Calculated properties

* bare C54-TiSi2(001), reaction AcOH → OAc* + H* (by O-H scission, with further changes of bonds; AcOH = acetic acid), 1.57 nm² cell: r2SCAN+rVV10 (remark: this method missed its lab check on barriers; includes a rearrangement of the surface; other bonds change too; the slab has a lower form) activation barrier (from the adsorbed state) 0.88 eV
* the gas-phase dissociation EtOH → C2H5 + OH, parent molecule: ethanol: B2GP-PLYP-D3(BJ)//ωB97X-D3(BJ) (remark: not checked against measurements) bond dissociation energy at 0 K 3.87 eV
* amorphous InGaZnO4 of low density (5.24 g/cm³), O atom (bonded to 1 In and 2 Ga; to 2 In and 2 Ga without the defect; 2.86 Å from the defect) at an O vacancy holding two H (charge 0; as two H on metals; the missing O was bonded to 2 In and 2 Zn; nearest metals Zn at 2.1 Å, In at 2.2 Å, Zn at 2.6 Å, In at 3.2 Å and Ga at 3.4 Å): HSE06 on r2SCAN geometries (remark: such values missed their lab check; a learned potential made the glass; includes a lasting rearrangement of the glass; the sign means little, as η is near 1) quadrupole coupling C_Q of ¹⁷O 2.96 MHz
* O(2×2)/Ru(0001) surface with hcp-site O at 1/4 ML coverage, O atom (bonded to H and C, and to Ru of the surface; donating an H bond to O) of intact adsorbed BuOH, adsorbate coverage of 0.99 per nm²: r2SCAN on r2SCAN+rVV10 geometries Bader charge of O (ground state) -1.19 e, Bader charge of O (with the core hole, counting its charge) -0.80 e, adsorbate's gain of Bader electrons with the core hole (which overstates the charge transfer) 0.32
* rocksalt-structured GaN with 33.3% of its cation sites taken by Mg and 16.7% by Ta, cell and ions relaxed to zero stress, single Ga₂₄Mg₁₆Ta₈N₄₈ SQS cell: r2SCAN+rVV10 volume per cation site 19.86 Å³
* CpH adsorbed on bare Mo(110), coverage 0.89 per nm², intact: r2SCAN+rVV10 (remark: this method missed its lab check) adsorption energy (negative if bound) -2.81 eV
* α-Al₂O₃ (R3̄c), Va_Al–F_O center, charge 0, spin 1, about C1 symmetry, nucleus: O with 4 Al at 1.86 to 2.07 Å, 2.28 Å from the atom with the most spin: r2SCAN on HSE06 geometries (remark: in a test radical the isotropic part was over 25% off the all-electron value) isotropic ¹⁷O hyperfine coupling a -19.2 MHz, axial ¹⁷O hyperfine coupling b (A∥ = a + 2b) -12.7 MHz
* AlI2 adsorbed on Al-terminated θ-CuAl2(001): rev-vdW-DF2 work function change on adsorption (one adsorbate per 1.46 nm²) 0.26 eV, highest harmonic wavenumber of the adsorbate 287 cm-1
* gas-phase dissociation MgCpH → MgH + Cp: r2SCAN-D4//ωB97X-D3(BJ) (remark: not checked against measurements) bond dissociation energy at 0 K 3.50 eV
* a-SiO₂ slab with 4.1 surface OH per nm², tricarbonyl(trimethylenemethane)ruthenium adsorbed on a full inhibitor layer of butylphosphonic acid (bound by BuPO3H2 + OH* → PC4H10O3* + H2O; 3.4 per nm²), less one molecule per cell,, A = 1.45 nm² per cell: transition-state theory on HSE06-D3(BJ)//r2SCAN+rVV10 (remark: not checked against measurements; one patch of a glass that a learned potential made; the slab has a lower form; with estimated vibrations) Arrhenius activation energy of molecular desorption (250 °C) 0.60 eV, log10 of the rate constant of molecular desorption in s⁻¹ (150 °C) 10.4, log10 of the rate constant of molecular desorption in s⁻¹ (250 °C) 11.8, log10 of the rate constant of molecular desorption in s⁻¹ (350 °C) 12.7
* adsorbed Cu monomer on Rh(111) stretched biaxially by 1.5%: r2SCAN+rVV10 (remark: not checked against measurements; the slab's magnetism may be an artefact) hopping diffusion barrier in the easiest direction 0.124 eV
* Σ5 (001) twist grain boundary in fcc Au: RPBE (remark: not checked against measurements) work of separation 1.07 J/m²
* elementary step Al(CH₃)₂Cl* + * → Al(CH₃)₂* + Cl* on Al₃Ta(110) with Al termination: RPBE//rev-vdW-DF2 (remark: this method puts whole depositions too far uphill) reaction energy (each species adsorbed separately) 0.31 eV
* cation–anion co-doped tetragonal ZrO₂ (P42/nmc) with La on 3.12% of cation sites and Cl on 1.56% of anion sites, cell and ions relaxed to zero stress, single Zr₃₁LaO₆₃Cl SQS cell: DFT-HSE06 (remark: not checked against measurements; the tetragonal cell is distorted, and is tetragonal only on average) shortest edge of the pseudocubic cell 5.137 Å, middle edge of the pseudocubic cell 5.154 Å, longest edge of the pseudocubic cell 5.322 Å
* isolated Na atom on unsupported graphene with a 21.8° tilt GB made up of five- and seven-membered rings, at the relaxed adatom position: r2SCAN+rVV10 (remark: this method missed its lab check) distance from the sheet's mid-plane 2.08 Å
* free-standing (010) slab of monoclinic (P21/c) HfO₂ with 6 cation layers, lattice relaxed parallel to the surface, original as-cut areas, both faces bare: r2SCAN+rVV10 (remark: not checked against measurements) mean bond length of O bound to 2 cations (at the surface) 1.97 Å, mean Bader charge of O bound to 2 cations (at the surface) -1.23 e, mean bond length of O bound to 4 cations (at the surface) 2.21 Å, mean Bader charge of O bound to 4 cations (at the surface) -1.36 e
* elementary step CH₃CH₂CH₂CH* + * → CH₃CH₂CH₂C* + H* on Mo₃Si(110) with Si termination: RPBE//rev-vdW-DF2 activation barrier from the adsorbed reactant 0.48 eV
* ionizing collision of an electron with a free FeO molecule yielding Fe + O⁺ + 2e: CCSD(T)//ωB97X-D3(BJ) (remark: not checked against measurements; some of this molecule's thresholds have a large triples correction) thermochemical threshold energy at 0 K 17.56 eV
* gas-phase ligand exchange Ru(EtCp)2 + Al(CH3)3 → Ru(EtCp)(CH3) + Al(EtCp)(CH3)2: ωB97M-V//ωB97X-D3(BJ) (remark: not checked against measurements) reaction enthalpy at 298 K 300.9 kJ/mol, Gibbs energy of reaction at 100 °C and 1 bar 286.8 kJ/mol, Gibbs energy of reaction at 200 °C and 1 bar 282.5 kJ/mol, Gibbs energy of reaction at 300 °C and 1 bar 278.0 kJ/mol, Gibbs energy of reaction at 400 °C and 1 bar 273.5 kJ/mol
* a-InGaZnO (In:Ga:Zn = 1:2:1), O atom (bonded to 1 In, 1 Ga and 2 Zn; 3.47 Å from the defect) at interstitial H (charge -1; as a hydroxyl; nearest metals Ga at 2.5 Å, Ga at 2.6 Å, Zn at 2.6 Å, In at 2.8 Å and Ga at 2.8 Å): DFT-r2SCAN (remark: such values missed their lab check; a learned potential made the glass; it may ionize in a larger cell; metals trap two of the electrons, and in HSE06 such forms are almost never as stable as charge +1) quadrupole coupling C_Q of ¹⁷O 2.15 MHz, field-gradient asymmetry η 0.14
* rutile TiO₂, As_O center: r2SCAN with HSE06 band edges (remark: a charge may not be stable; such peaks were too low in GaN; this method missed its lab check on levels) emission peak if radiative (hole capture at charge -1) 1.58 eV
* clean Si(001)-2×1 with a single P atom immediately beneath the site, reaction Si2H6(g) → Si2H5* + H* (dissociative adsorption) at the two atoms of one dimer (bare Si and bare Si), A = 2.36 nm² per surface cell: rev-vdW-DF2//r2SCAN+rVV10 (remark: not checked against measurements) adsorption energy before reaction (negative if bound) -0.54 eV, reaction energy (from the separated reactants to the product) -2.21 eV
* shorted capacitor of polar (Pca21) Hf0.5Zr0.5O2 (001) on W(110) and under Mo(110), 8 cation planes thick, ordered alloy, bcc W and bcc Mo strained to fit the film, abrupt single-domain model, polarization counted from cubic fluorite, polarized away from the top interface: r2SCAN+rVV10 (remark: the same calculation in HSE06 missed its lab check; sensitive to the k-mesh) electron barrier (interface that the polarization points away from) 1.68 eV, electron barrier (interface that the polarization points toward) 1.89 eV, hole barrier (interface that the polarization points away from) 2.93 eV, hole barrier (interface that the polarization points toward) 2.73 eV
* amorphous phase of GeS₂, reaction Ge-S + H2O → Ge-OH + H-S of one molecule with one Ge-S bond, representative scissile bond of 2.22 Å, attacked Ge center 4-fold coordinated by S, departing S 2-fold by Ge with a bond angle of 100°: r2SCAN+rVV10 (remark: this method missed its lab check on reaction energies; a learned potential made the glass) free energy of reaction (each gas at 1 bar, 25 °C) 0.98 eV, free energy of reaction (each gas at 1 bar, 400 °C) 1.60 eV, free energy of reaction (each gas at 1 bar, 900 °C) 2.37 eV
* wurtzite GaN alloyed with Y at 16.7% of the cation sites, (0001) film, in-plane biaxial strain +2%, a single quasi-random Ga₄₀Y₈N₄₈ configuration: DFT (LDA) (remark: the same calculation in r2SCAN+rVV10 missed its lab check) optical permittivity perpendicular to c 6.27, optical permittivity along c 6.27
* single gas-phase pair of neutral Be and Ir atoms, lowest state found, impact parameter b = 0, vs. Ecm: scalar-relativistic Hartree-Fock (remark: not checked against measurements; lacks spin-orbit coupling, which matters here) distance of closest approach (at 3 eV) 1.483 Å, distance of closest approach (at 10 eV) 1.277 Å, distance of closest approach (at 30 eV) 1.046 Å, distance of closest approach (at 100 eV) 0.795 Å
* SiF3N(CH3)2 adsorbed on Si-terminated hexagonal MoSi2(10-11): rev-vdW-DF2 (remark: this method missed its lab check) adsorption energy (negative if bound) -0.51 eV, formation energy (against CH4(g), NH3(g), SiH4(g), HF(g) and H2(g)) -3.09 eV
* gas-phase electron–MoH(CO)₅ collision process yielding the Mo(CO)₅⁺ fragment ion, a neutral H atom and 2 free electrons: B2GP-PLYP-D3(BJ)//ωB97X-D3(BJ) (remark: not checked against measurements) thermochemical threshold energy at 0 K 9.78 eV
* bare cubic TaN(100), distorted, reaction H2 → H* + H* (with one H going to the surface's N), 1.54 nm² cell, gas at 10 Pa: transition-state theory on rev-vdW-DF2//r2SCAN+rVV10 (remark: r2SCAN+rVV10 missed its lab check on barriers; a structure isn't fully relaxed; its electronic state is in doubt; the ideal slab's distortion is peculiar to this cell; the product can fall back, so it assumes a further step that takes 1 s; with estimated vibrations) log10 of the net rate per site in s⁻¹, ignoring competing reactions (150 °C) -7.8, log10 of the net rate per site in s⁻¹, ignoring competing reactions (250 °C) -8.3, log10 of the net rate per site in s⁻¹, ignoring competing reactions (350 °C) -8.7, log10 of the net rate per site in s⁻¹, ignoring competing reactions (450 °C) -8.9
* hexagonal GeO₂, Hᵢ center: DFT-r2SCAN (remark: this charge state isn't settled) distance from the H atom to its nearest neighbour, O (charge +1) 1.02 Å, distance from the H atom to its nearest neighbour, O (charge 0) 1.00 Å, distance from the H atom to its nearest neighbour, Ge (charge -1) 1.52 Å
* the gas-phase dissociation Mo(NtBu)H⁺ → MoH + NtBu⁺ (rearranged): ωB97M-V//ωB97X-D3(BJ) (remark: not checked against measurements; unsure, as CCSD(T) disagrees) dissociation energy at 0 K 3.47 eV
* gas-phase reaction NbHCl4 → NbCl3 + HCl: transition-state theory on ωB97M-V (remark: not checked against measurements; spin-contaminated; the products need a change of spin) log10 of the high-pressure rate constant in s⁻¹ (200 °C) -3.6, log10 of the high-pressure rate constant in s⁻¹ (300 °C) -0.5, log10 of the high-pressure rate constant in s⁻¹ (400 °C) 1.7